formula & space group & system & functional & result \\
\hline
m-ZrO$_{2}$ & - & germanium–germanium complex (Ge$_\text{Zr}$–Ge$_\text{Zr}$), net charge +1, spin state S = 1/2, defect symmetry ~Ci & DFT-HSE06 & total germanium spin population -0.02 electrons; total oxygen spin population 1.03 electrons; total zirconium spin population -0.01 electrons \\
alpha-quartz GeO$_{2}$ & #152 & vacancy–hafnium complex (V$_\text{Ge}$–Hf$_\text{Ge}$), spin-1/2 center with charge -1 and roughly C1 symmetry & PBEsol on HSE06 geometries & total germanium spin population 0.00 electrons; total hafnium spin population 0.00 electrons; total oxygen spin population 1.00 electrons \\